* hydrogenated amorphous silicon carbonitride (SiCN:H) with 39% H (modelled as Si36N22C28H54), reaction Si-C + HCl → Si-Cl + H-C of one molecule with one Si-C bond, at one 1.85 Å bond picked as typical, with the attacked Si bonded to 1 H, 1 N and 2 C, and the leaving C to 1 H and 3 Si at angles of 106°, 110° and 116° to the bond, in the product: r2SCAN+rVV10 (remark: the glass is a bond-switching model) net Bader charge of the silicon atom under attack 2.79 e, Bader charge of the leaving carbon -1.36 e, AIM charge on the chlorine atom from the reactant molecule -0.77 e, QTAIM charge of the transferred H atom -0.09 e
* p-OSG (SiCOH) with 2 CH3 per 3 Si (cell composition Si27C18O45H54), reaction Si-CH3 + HF → Si-F + CH4 of one molecule with one Si-CH3 bond, at one 1.84 Å bond picked for a low transition state, with the attacked Si bonded to O at 1.62, O at 1.62, O at 1.63 and C at 1.84 Å, and the leaving C to H at 1.09, H at 1.10, H at 1.10 and Si at 1.84 Å at angles of 110°, 111° and 111° to the bond, in the product: r2SCAN+rVV10 (remark: the glass is a bond-switching model) net Bader charge of the silicon atom under attack 3.27 e, AIM charge on the fluorine atom from the reactant molecule -0.85 e